With r2SCAN, we obtain for Zn diffusion by exchange with a vacancy in Re (rhenium) (space group #194) (replacing rhenium, with a rhenium-site vacancy as its partner) (remark: not checked against measurements) a 3D migration barrier of 1.81 eV, a peak energy of the highest impurity–vacancy exchange step, measured from the most strongly bound impurity–vacancy pair of 1.30 eV and an Eb(solute–vacancy), with Eb > 0 for attraction of 0.19 eV.
With ωB97X-D3(BJ), we obtain for the gas-phase oxidative addition of SiH2Cl2 to the iridium complex Ir(hfac)(CO), yielding Ir(SiH2Cl)(hfac)Cl(CO) (hfac: hexafluoroacetylacetonate) a net atomic charge of Ir in the product from Hirshfeld population analysis of 0.21 e.